cyclo[C(CH3)(O)CHCHCHCH]_ads → cyclo[C(CH3)(O)CHCCHCH]_ads + H_ads at the rhodium (100) surface was studied in harmonic transition-state theory on r2SCAN+rVV10//rev-vdW-DF2 (remark: the same calculation in rev-vdW-DF2 missed its lab check on barriers), where its base-10 logarithm of the forward reaction rate constant in s⁻¹ at 200 °C equals 5.4, its base-10 logarithm of the forward reaction rate constant in s⁻¹ at 300 °C equals 6.8, its base-10 logarithm of the forward reaction rate constant in s⁻¹ at 400 °C equals 7.8 and its log10 of the reverse rate constant in s⁻¹ at 300 °C, per site at unit coverages equals 8.6.
the reaction RuCp2* → Ru(Cp)* + (Cp)* on Ru(10-15) precovered with 8.9 NH per nm² (slab area 1.69 × 10⁻¹⁴ cm² per cell) was studied in harmonic transition-state theory on optB88-vdW//rev-vdW-DF2 (remark: the same calculation in rev-vdW-DF2 missed its lab check on clean surfaces' barriers; may be too fast, as any rise to the separated fragments isn't counted), where its base-10 logarithm of the forward reaction rate constant in s⁻¹ at 200 °C equals -5.4, its base-10 logarithm of the forward reaction rate constant in s⁻¹ at 300 °C equals -2.5, its base-10 logarithm of the forward reaction rate constant in s⁻¹ at 400 °C equals -0.4 and its log10 of the reactive uptake coefficient at 300 °C, excluding site blocking by the layer equals -10.6.
Within harmonic transition-state theory on optB88-vdW//rev-vdW-DF2, Ir(CH2CHCH2)(CO)3* → Ir(CH2CCH2)(CO)3* + H* on Ir(111) already carrying 3.1 × 10¹⁴ CH2CHCH2/cm² (slab area 1.61 × 10⁻¹⁴ cm² per cell) (remark: the same calculation in rev-vdW-DF2 missed its lab check on clean surfaces' barriers; a bond is so stretched that an adsorbate may be little more than its pieces; a ligand is bound by another atom than usual; the barrier may be far too high, as the path may not begin at the reactant's lowest pose; may be too fast, as any rise to the separated fragments isn't counted) is found to have a base-10 logarithm of the forward reaction rate constant in s⁻¹ at 200 °C of 9.1, a base-10 logarithm of the forward reaction rate constant in s⁻¹ at 300 °C of 9.9 and a base-10 logarithm of the forward reaction rate constant in s⁻¹ at 400 °C of 10.4.
the reaction MoCp(CO)2(NO)* → Mo(cyclo[CCHCHCHCH])(CO)2(NO)* + H* on Mo(110) precovered with 11.4 O per nm² (slab area 1.75 × 10⁻¹⁴ cm² per cell) was studied in harmonic transition-state theory on r2SCAN+rVV10//rev-vdW-DF2 (remark: the same calculation in rev-vdW-DF2 missed its lab check on clean surfaces' barriers; the layer rearranges into a higher form than its reference, and a lower one may exist; the layer has a lower arrangement that the search missed; may be too fast, as any rise to the separated fragments isn't counted), where its base-10 logarithm of the forward reaction rate constant in s⁻¹ at 200 °C equals -1.1, its base-10 logarithm of the forward reaction rate constant in s⁻¹ at 300 °C equals 1.4 and its base-10 logarithm of the forward reaction rate constant in s⁻¹ at 400 °C equals 3.2.
the reaction Al(N(CH3)2)3* → Al(N(CH3)2)2* + N(CH3)2* on Al-terminated θ-CuAl2(001) precovered with 2.2 dmap per nm² (1.83 nm² cell, dmap: 1-dimethylamino-2-propoxide) was studied in harmonic transition-state theory on optB88-vdW//rev-vdW-DF2 (remark: the same calculation in rev-vdW-DF2 missed its lab check on clean surfaces' barriers; the layer rearranges into a higher form than its reference, and a lower one may exist; the surface itself rearranges; may be too fast, as any rise to the separated fragments isn't counted), where its base-10 logarithm of the forward reaction rate constant in s⁻¹ at 200 °C equals 3.3, its base-10 logarithm of the forward reaction rate constant in s⁻¹ at 300 °C equals 4.9 and its base-10 logarithm of the forward reaction rate constant in s⁻¹ at 400 °C equals 6.1.